When an O vacancy (4.3 Å into the monoclinic HfO2(010) from the electrode's outer plane; nearest its centre are Hf at 2.2 Å, O at 2.3 Å and O at 2.5 Å) in a stack of monoclinic HfO2(010) between TiN(001) electrodes with 3.7 more O per nm² is calculated with PBEsol on r2SCAN geometries (remark: atoms' shifts narrowly missed their lab check; one small model of the interface; includes a wider rearrangement of the stack), the initial-state contribution to the defect-induced Hf 4f binding-energy shift of an atom 2.2 Å from the defect's center is 0.32 eV, the initial-state contribution to the defect-induced O 1s binding-energy shift of an atom 2.3 Å from the defect's center is 0.12 eV, the initial-state contribution to the defect-induced O 1s binding-energy shift of an atom 2.5 Å from the defect's center is 0.28 eV, the initial-state contribution to the defect-induced Hf 4f binding-energy shift of an atom 2.5 Å from the defect's center is 0.27 eV, the defect-induced ΔEB(O 1s) (initial state, one atom 2.6 Å from the defect center, lower of 2 distinct values there) is 0.14 eV and the defect-induced ΔEB(O 1s) (initial state, one atom 2.6 Å from the defect center, higher of 2 distinct values there) is 0.22 eV.
When interstitial H (charge -1; 3.4 Å into the orthorhombic Hf0.5Zr0.5O2 from the interface; nearest its centre are H at 0.0 Å, Zr at 2.0 Å and Hf at 2.0 Å) in a stack of amorphous SiO2 with an orthorhombic Hf0.5Zr0.5O2(100) overlayer is calculated with PBEsol on HSE06 geometries (remark: atoms' shifts narrowly missed their lab check; one small model of the interface; the alloy is an ordered stand-in), the initial-state contribution to the defect-induced Hf 4f binding-energy shift of an atom 2.5 Å from the defect's center is -0.17 eV, the initial-state contribution to the defect-induced O 1s binding-energy shift of an atom 2.5 Å from the defect's center is -0.12 eV, the initial-state contribution to the defect-induced O 1s binding-energy shift of an atom 2.7 Å from the defect's center is -0.18 eV, the initial-state contribution to the defect-induced Hf 4f binding-energy shift of an atom 2.8 Å from the defect's center is 0.01 eV, the initial-state contribution to the defect-induced O 1s binding-energy shift of an atom 3.1 Å from the defect's center is -0.14 eV and the initial-state contribution to the defect-induced Zr 3d binding-energy shift of an atom 3.2 Å from the defect's center is -0.17 eV.
When an O vacancy (charge +1; spin moment 1 μB; 1.5 Å into the monoclinic HfO2 from the interface; nearest its centre are Hf at 2.2 Å, Hf at 2.2 Å and O at 2.4 Å) in a stack of monoclinic HfO2(001) on amorphous SiO2 is calculated with PBEsol on HSE06 geometries (remark: atoms' shifts narrowly missed their lab check; one small model of the interface), the defect-induced ΔEB(Hf 4f) (initial state, one atom 2.2 Å from the defect center, lower of 2 distinct values there) is 0.38 eV, the defect-induced ΔEB(Hf 4f) (initial state, one atom 2.2 Å from the defect center, higher of 2 distinct values there) is 0.55 eV, the initial-state contribution to the defect-induced O 1s binding-energy shift of an atom 2.4 Å from the defect's center is 0.60 eV, the initial-state contribution to the defect-induced Hf 4f binding-energy shift of an atom 2.4 Å from the defect's center is 0.16 eV, the defect-induced O 1s XPS binding energy shift in the initial-state approximation, averaged over 2 atoms located 2.6 Å from the center of the defect is 0.37 eV and the average initial-state O 1s BE shift due to the defect for the 3 atoms in the lower-valued of 2 groups 3.0 Å from its center is 0.28 eV.
We ran PBEsol on HSE06 geometries on an O vacancy with added F (charge +1; 0.3 Å into the amorphous InGaZn4O7 from the interface; nearest its centre are F at 0.0 Å, Ga at 1.9 Å and Hf at 2.1 Å) in a stack of a-HfO2-coated a-InGaZn4O7 (remark: atoms' shifts narrowly missed their lab check; one small model of the interface) and found that its initial-state contribution to the defect-induced Hf 4f binding-energy shift of an atom 3.4 Å from the defect's center is 0.21 eV.
We ran PBEsol on r2SCAN geometries on La on Hf's site (2.9 Å into the amorphous HfO2 from the electrode's outer plane; nearest its centre are La at 0.0 Å, O at 2.2 Å and O at 2.3 Å) in a stack of amorphous HfO2 and amorphous SiO2 between TiN(001) electrodes with 1.7 more O per nm² (remark: atoms' shifts narrowly missed their lab check; one small model of the interface; includes a wider rearrangement of the stack) and found that its initial-state contribution to the defect-induced Hf 4f binding-energy shift of an atom 3.5 Å from the defect's center is -0.21 eV, its defect-induced Ti 2p XPS binding energy shift in the initial-state approximation, averaged over 2 atoms located 3.5 Å from the center of the defect is 0.10 eV and its initial-state contribution to the defect-induced Ti 2p binding-energy shift of an atom 3.6 Å from the defect's center is 0.13 eV.
We ran PBEsol on r2SCAN geometries on an O vacancy (1.8 Å into the amorphous HfO2 from the electrode's outer plane; nearest its centre are Al at 1.7 Å, Hf at 2.1 Å and Hf at 2.2 Å) in a stack of amorphous HfO2 between Ti3AlC(001) electrodes (remark: atoms' shifts narrowly missed their lab check; one small model of the interface; the stack's own moments are left out) and found that its initial-state contribution to the defect-induced Hf 4f binding-energy shift of an atom 3.5 Å from the defect's center is -0.07 eV, its initial-state contribution to the defect-induced O 1s binding-energy shift of an atom 3.6 Å from the defect's center is -0.03 eV, its initial-state contribution to the defect-induced Ti 2p binding-energy shift of an atom 3.7 Å from the defect's center is 0.04 eV, its initial-state contribution to the defect-induced Hf 4f binding-energy shift of an atom 3.8 Å from the defect's center is 0.04 eV and its initial-state contribution to the defect-induced O 1s binding-energy shift of an atom 3.9 Å from the defect's center is 0.03 eV.